Computed values

Within r2SCAN+rVV10 with HSE06 band edges, CaCN2 (11-20) covered by ZnSe (110), lattice match 2 is found to have a valence offset (film less substrate) of 1.12 eV and a conduction offset (film less substrate) of -1.39 eV. SiS2 (010) covered by CaF2 (110) was studied in r2SCAN+rVV10 with HSE06 band edges, where its valence offset (film less substrate) equals -2.05 eV and its conduction offset (film less substrate) equals 3.57 eV. Within r2SCAN+rVV10, TeO3 (space group Im-3) is found to have a shear modulus of 113 GPa and a Young's modulus of 266 GPa. Within r2SCAN+rVV10, a BaF2 (110)/BaZnOS (110) junction is found to have a work of separation of 0.677 J/m², a shortest distance across of 1.97 Å and an interface dipole of -1.41 eV. Within r2SCAN+rVV10 with HSE06 band edges, Fd-3m Si(110) on Pbam Ca2SnO4(101), fit 2 is found to have a valence offset (film less substrate) of 2.62 eV and a conduction offset (film less substrate) of -0.735 eV. Within r²SCAN, Ta3GeC2 (space group P63/mmc) is found to have a density of 13.54 g/cm³, an energy above competing phases of 43 meV/atom, a cohesive energy of 7.72 eV/atom and a states at Fermi level of 0.36 per eV per atom. LaCuOSe (102) covered by NaCl (100) was studied in r2SCAN+rVV10 with HSE06 band edges, where its valence offset (film less substrate) equals -3.61 eV and its conduction offset (film less substrate) equals 0.449 eV. Within r2SCAN+rVV10, a Sb2Te3 (0001)/Li2CeP2 (0001) junction is found to have a work of separation of 0.428 J/m², a shortest distance across of 3.24 Å and an interface dipole of 0.847 eV. monoclinic Mg2Pd2Si (space group C2/c) was studied in r²SCAN, where its mass that the first step takes up as Mg equals 5.6 %. monoclinic Hf3O8Pd (space group P2) was studied in HSE, where its calculated least direct gap equals 2.72 eV. Within r²SCAN, hexagonal AsBeNa (space group P63/mmc) is found to have a density of 3.17 g/cm³ and a cohesive energy of 3.12 eV/atom. When it is measured, the density is 3.16 g/cm³ (Ni2In type, directly measured density). Pnnm FeAs2(010) on P42/mnm SnO2(100) was studied in r2SCAN+rVV10, where its work of separation equals 1.19 J/m², its shortest distance across equals 1.77 Å and its interface dipole equals -1.14 eV.